DFT results

r²SCAN gives PdLu (Pnma) (treated as non-magnetic) a shear modulus of 30 GPa and a Young's modulus (Y) of 82 GPa. r2SCAN+U predicts that V2TiLi2O6 (C2/m) has a volume per atom of 10 Å³ per atom. vdW-DF-cx gives BiSbBr2 (C2/m) a calculated electronic band gap of 0.4 eV. r2SCAN+D4 predicts that C5H6OS2 (P21) has a volume per atom of 12 Å³ per atom. r²SCAN gives Sc3MgRu2 (P4/mmm) a shear modulus of 43 GPa and a Young's modulus (Y) of 111 GPa. r²SCAN gives Fe2SrOSe2 (Pmmn) an enthalpy of formation of -1.4 eV/atom. r²SCAN predicts that BeCO3 (I41/acd) has a magnetization M of 0.0 μB per atom. r²SCAN gives NiPS (P21) a calculated electronic band gap of 0.6 eV. r2SCAN+rVV10 gives ordered CaMnSb0.5As1.5 (Imm2) an enthalpy of formation of -0.9 eV/atom. r²SCAN predicts that RhLi2O3 (C2/m) has a calculated electronic band gap of 0.0 eV. r2SCAN+rVV10 gives VI2 (R-3m) a volume per atom of 32 Å³ per atom. HSE06 predicts that PdCs3Br (Cmcm) has a calculated Eg (direct) of 1.04 eV.